We ran HSE on interstitial carbon (C(i)) in beta-Ga2O3 in C2/m (charge +1, spin 1/2, about C1 symmetry, nucleus: Ga with 6 O at 1.92 to 2.14 Å, 4.58 Å from the atom with the most spin) (remark: this charge is never the stable one; the isotropic part lacks core polarization) and found that its principal ⁶⁹Ga hyperfine value (smallest in size) is 48.6 MHz, its principal ⁶⁹Ga hyperfine value (middle in size) is 48.7 MHz and its principal ⁶⁹Ga hyperfine value (largest in size) is 54.0 MHz. We ran HSE on S on N's site next to a vacancy of N in wurtzite GaN in P63mc (charge +1, spin 1/2, about C1 symmetry, nucleus: Ga with 3 N at 1.95 to 1.96 Å and 1 Ga at 2.62 Å, 3.27 Å from the atom with the most spin) (remark: the isotropic part lacks core polarization) and found that its principal ⁶⁹Ga hyperfine value (smallest in size) is 369 MHz, its principal ⁶⁹Ga hyperfine value (middle in size) is 369 MHz and its principal ⁶⁹Ga hyperfine value (largest in size) is 452 MHz. When a vacancy–tin defect pair (V(As)–Sn(Ga)) in zincblende GaAs (charge +1, spin 1/2, about Cs symmetry, nucleus: Ga with 4 As at 2.45 to 2.47 Å, 4.15 Å from the atom with the most spin) is calculated with HSE (remark: this charge is never the stable one; the isotropic part lacks core polarization), the principal ⁶⁹Ga hyperfine value (smallest in size) is 129 MHz, the principal ⁶⁹Ga hyperfine value (middle in size) is 131 MHz and the principal ⁶⁹Ga hyperfine value (largest in size) is 147 MHz.